Simulation summary

Ru (0001), bare, reaction Rh(acac)3 → C15H20O6Rh* + H* (by C-H scission; Rh(acac)3 = tris(acetylacetonato)rhodium), 1.57 nm² cell, gas at 10 Pa by transition-state theory on r2SCAN+rVV10 (remark: this method missed its lab check on sticking probabilities; crowded by its periodic images; the adsorbed molecule has a nearly broken bond; with estimated vibrations) => Arrhenius activation energy of the reaction from the adsorbed state (250 °C) 1.02 eV, log10 of the prefactor of the reaction from the adsorbed state in s⁻¹ (250 °C) 12.9, log10 of the rate constant of the reaction from the adsorbed state in s⁻¹ (250 °C) 3.1
bare TiN(100), reaction [C5H9O2]* + Mo(CO)6 → [C5H9O2]Mo(CO)5* + CO at a full inhibitor layer of pivalic acid (bound by tBuCOOH → C5H9O2* + ½ H2; 3.9 per nm²), 1.78 nm² cell, gas at 10 Pa by transition-state theory on rev-vdW-DF2//r2SCAN+rVV10 (remark: not checked against measurements; from a constrained structure, not a true saddle; its electronic state is in doubt; the reference layer relaxed to a lower form; with estimated vibrations) => Arrhenius activation energy of the reaction from the adsorbed state (250 °C) 5.73 eV, log10 of the rate constant of the reaction from the adsorbed state in s⁻¹ (250 °C) -44.6